First-principles data

Compound; Space group; Case; Method; Work function φ [eV]
(100) Ge2WZr2 surface; P4/mbm; t_film = 10.2 Å; WC; 3.71
PtAg3; Pm-3m; (311) surface, 6.0 Å film; DFT-HSE06; 4.30
(11-20) 6R-CaSi2 surface; R-3m; t_film = 5.8 Å; DFT-r2SCAN; 3.67
ZrTiPd; P4/mmm; (110) surface, 9.0 Å film; MVS; 3.78